Calculated properties

* monoclinic In4Ga2P3SbAs2 (space group Cm): HSE06 (remark: doubtful: it includes the strain energy of another functional's geometry) mixing enthalpy with respect to Cm In4Ga2P3Sb3 and Cm In4Ga2P3As3 11.45 meV atom⁻¹
* monoclinic In4Ga2P3Sb2As (space group Cm): PBEsol+D3(BJ) (remark: doubtful: it includes the strain energy of another functional's geometry) mixing enthalpy with respect to Cm In4Ga2P3Sb3 and Cm In4Ga2P3As3 8.345 meV atom⁻¹